First-principles data

GGA-PBEsol run on nickel gallium arsenide Ni7GaAs2 (space group I4/mmm, no. 139) finished: heat of formation = -0.29 eV per atom
r2SCAN-L run on Sb4O2S2TeSe (space group P-1), P-1 order with 67% unlike pairs (remark: doubtful: it includes the strain energy of another functional's geometry) finished: heat of formation = -0.62 eV per atom
GGA-PBEsol run on yttrium iron cobalt carbide YFe2CoC (space group P4/mmm, no. 123) finished: heat of formation = -0.12 eV per atom
MACE-MPA-0 (machine-learned potential) run on Co2CuIn intermetallic (space group P4/mmm, no. 123) (remark: doubtful: it relaxed to a cell whose proportions differ from the given one's by over 8%) finished: heat of formation = 0.21 eV per atom